First-principles data

DFT-HSE06 run on Ca2Pt3AlGe4 in P-4m2 finished: density of states N(E) averaged over approximately EF ± 0.4 eV = 0.332 states/eV per atom
DFT-r2SCAN run on BaSbAs2 in C2/m, neutral point defect C_i, simulation box of 32 atoms finished: density of states N(E) averaged over approximately EF ± 0.4 eV = 0.134 states/eV per atom
vdW-DF-C09 run on SeS in P212121, As substituting for S (site 2 of 2), 1 in 16 (remark: doubtful: it includes the strain energy of another functional's geometry) finished: substitutional energy = 0.6 eV
DFT-PBEsol run on In2GaAlAs4 in R3m, neutral point defect Ga_Al, 32-site supercell, all Δμ = 0 relative to the elemental phases finished: energy of formation = 0.3 eV
PET-OMat-S (machine-learned potential) run on Ag4Cu in C2/m finished: E_f = 0.0 eV/atom
DFT-HSE06 run on Ca2ZrPd9 in P4/mmm, neutral point defect Pd_i, 24-site supercell, all Δμ = 0 relative to the elemental phases (remark: doubtful: it includes the strain energy of another functional's geometry) finished: energy of formation = 2.5 eV
DFT-HSE06 run on Sr3Pt7Au2 in C2/m finished: density of states N(E) averaged over approximately EF ± 0.4 eV = 0.407 states/eV per atom
DFT-PBEsol run on La2Ir4CuGa3 in P-4m2, neutral point defect La_Ga (4-fold site), 30-site supercell, all Δμ = 0 relative to the elemental phases finished: energy of formation = 0.7 eV
r²SCAN+rVV10 run on TaNb4V2N7 in P-6m2, C substituting for N (site 2 of 4), 3.57% C (remark: doubtful) finished: total magnetization of the cell = 0.300 Bohr magnetons, highest spin moment of any atom = 0.020 Bohr magnetons
DFT-HSE06 run on Heusler NbCo2Al, (1 1 0) slab, slab thickness = 4.2 Å finished: calculated bandgap energy = 0.0 eV
DFT-PBEsol run on Mg14NiSn in P-6m2, neutral point defect B_i, simulation box of 32 atoms finished: maximum atomic displacement in the host lattice = 0.628 Å
HSEsol+SOC run on TiVMo2N4 in P3m1, (11-20) slab, slab thickness = 7.0 Å finished: calculated bandgap energy = 0.0 eV